MoVSe2Te2 (P3m1); r2SCAN+rVV10; electronic DOS in a window of about ±0.4 eV centered on the Fermi energy 0.228 states/eV per atom; spin polarization near the Fermi level 14.68 %; largest local spin magnetic moment μ_spin 1.127 μ_B